{"compound": "surface reaction HCOOH* → CHOH* + O* over Ru(0001) at a chd coverage of 1.3 per nm²", "system": "1.59 nm² cell, chd: 1,3-cyclohexadiene", "method": "harmonic transition-state theory on RPBE//rev-vdW-DF2", "remark": "the search may have missed a lower arrangement of the layer; any barrier to entering the layer is left out", "log10(reaction probability per collision from the gas) at 300 °C, site blocking by the layer ignored": -12.3}
{"compound": "reaction Mo(CH2CHCH2)Cp(CO)2* → Mo(cyclo[CCHCHCHCH])(CH2CHCH2)(CO)2* + H* on Mo(321) precovered with 1.8 (Cp) per nm²", "system": "surface cell area 1.67 nm²", "method": "harmonic transition-state theory on r2SCAN+rVV10//rev-vdW-DF2", "remark": "the same calculation in rev-vdW-DF2 missed its lab check on clean surfaces' barriers; may be too fast, as any rise to the separated fragments isn't counted", "log10(reaction probability per collision from the gas) at 300 °C, site blocking by the layer ignored": 0.0}